Simulation summary

Formula, Space group, System, Theory, Remark, Result
monoclinic gallium(III) oxide, -, "Fe_Ga–S_O center, charge +2, spin 5/2, on the O site with 3 Ga at a mean 1.91 Å and the Ga site with 6 O at a mean 2.00 Å, about C1 symmetry, nucleus: Ga with 4 O at 1.84 to 1.86 Å, 3.37 Å from the atom with the most spin", r²SCAN on HSE06 geometries, "the sign means little, as η is near 1", nuclear quadrupole coupling constant (NQCC) of gallium-69 -13.7 MHz
wurtzite GaN, P63mc, "Os on Ga's site, charge +3, spin 1, about C3v symmetry, nucleus: Ga with 4 N at 1.92 to 2.08 Å, 3.29 Å from the atom with the most spin, mean of 3 alike", hybrid DFT (HSE06), -, nuclear quadrupole coupling constant (NQCC) of gallium-69 42.8 MHz; EFG asymmetry (V_xx − V_yy)/V_zz 0.02; ∫(ρ↑ − ρ↓) dV over the atom's Voronoi cell 0.012 electrons; integrated s spin density inside the atomic PAW sphere 0.001 electrons; N_p↑ − N_p↓ in the atom's PAW sphere 0.009 electrons; d-orbital spin population in the atom's PAW sphere 0.004 electrons